* F at the Σ5 (310)[001] symmetric tilt grain boundary in bcc W, one solute atom per 0.79 nm²: DFT (r2SCAN) (remark: not checked against measurements) surface segregation energy from a substitutional site in bulk W, solute left at its as-cleaved site (negative if bound) -6.97 eV